Calculated properties

Compound & Symmetry & System & Functional & Remark & Result \\
\hline
CaPbTe2 & P4/mmm & on the lattice of CaSnTe2 & vdW-DF-cx & - & reciprocal of the direction-averaged inverse hole effective mass 0.112 m₀; Poisson's ratio ν$_H$ in the Hill approximation 0.286; speed of sound (longitudinal, polycrystalline) 3.405 km s⁻¹; shear sound speed (polycrystalline) 1.862 km s⁻¹; Debye temperature from elastic constants 194.7 K \\
C$_2$HgN$_2$ & I-42d & at p = 2 GPa & rev-vdW-DF2 & - & reciprocal of the direction-averaged inverse hole effective mass 2.721 m₀ \\
orthorhombic tridymite (SiO2) & C2221 & +5.4% shear strain between [001] and [100] & r2SCAN & doubtful & reciprocal of the direction-averaged inverse hole effective mass 2.518 m₀ \\
ordered Si$_{0.375}$Ge$_{0.625}$O$_2$ & P1 & - & PBEsol+D3 & - & reciprocal of the direction-averaged inverse hole effective mass 3.849 m₀ \\
silver gallium sulfide (AgGaS$_2$) & R-3m & strained +0.75% in shear between [11-20] and [1-100] & HSE06 & doubtful & reciprocal of the direction-averaged inverse hole effective mass 0.558 m₀ \\
C4H11NO2S & Pmn21 & +2.25% shear strain between [100] and [001] & rVV10 & - & reciprocal of the direction-averaged inverse hole effective mass 1.433 m₀; E(ε) − E(0) 0.215 meV per atom; shear stress component 0.360 GPa \\
SnFeLaSrO$_6$ & Pc & - & PBEsol & not the ground state; doubtful & reciprocal of the direction-averaged inverse hole effective mass 1.238 m₀ \\
SnGeSi2O8 & Pm & on the lattice of TiGeSi2O8 & mTASK & - & reciprocal of the direction-averaged inverse hole effective mass 1.331 m₀ \\
CaCdMo$_2$O$_8$ (calcium cadmium molybdenum oxide) & I-4 & constrained to the SrCaMo$_2$O$_8$ lattice & PBEsol & - & reciprocal of the direction-averaged inverse hole effective mass 2.394 m₀; median of the energy distribution of optical transitions 6.821 eV \\
h-BN & P63/mmc & - & LDA & doubtful & reciprocal of the direction-averaged inverse hole effective mass 0.920 m₀ \\
ordered Ta$_{1.5}$Nb$_{0.5}$O$_5$ & Cm & at p = 4 GPa & TM & doubtful & reciprocal of the direction-averaged inverse hole effective mass 2.009 m₀ \\
TiSi$_2$O$_6$ & C222 & at p = 5 GPa & r2SCAN & - & reciprocal of the direction-averaged inverse hole effective mass 1.996 m₀ \\